formula & system & functional & remark & result \\
\hline
α-cristobalite SiO2(101) with 4.9 single silanols per nm² & band of the O-H stretch of OH bonded to La (one mode per cell) at the reacting site before the step La-O-H* + HfCl4 → La-O-HfCl3* + HCl (earlier: LaCp3 binds at O-H and loses Cp as CpH, then H2O replaces the grafted group's Cp with OH, releasing CpH (twice)), 1.6 nm² cell & DFT-PBEsol & not checked against measurements; other bonds also changed, which the equation doesn't show; rough, from few k-points & infrared band strength per cell, summed over the two in-plane axes 0.9 km/mol \\
bare Mo(110) & band of the C-C stretch of CH3 bonded to C (mixed with the bend of CH bonded to two C and O; rock of CH3 bonded to C; the higher in wavenumber of 2 such; one mode per cell) at the reacting site after the step AlMe2(OiPr) → AlMe(OiPr)* + Me*, 1.1 nm² cell & DFT-PBEsol & not checked against measurements; the product may have lower forms & IR intensity per cell with the field normal to the surface 0.0 km/mol \\
NH2/NH-terminated β-Si3N4(0001) (6.0 NH2 nm⁻², 6.0 NH nm⁻²) & band of the Si-N stretch of NH2 bonded to Si (mixed with the motion of the slab's own bonds; one mode per cell) at the reacting site before the step N-H* + SiCl4 → N-SiCl3* + HCl, 1.5 nm² per periodic cell & DFT-PBEsol & not checked against measurements & IR intensity per cell with the field normal to the surface 13 km/mol \\
(001) face of silicon (2×1 structure, rest of the surface covered with H) & band of the symmetric C-H stretch of CH3 bonded to Ge (one mode per cell) at the reacting site after the step SiH3CH3(g) → SiH3* + CH3* (at the two atoms of one dimer (bare Ge and bare Ge)), 2.4 nm² per periodic cell & DFT-PBEsol & not checked against measurements; the product may have lower forms & IR intensity per cell with the field normal to the surface 1.9 km/mol \\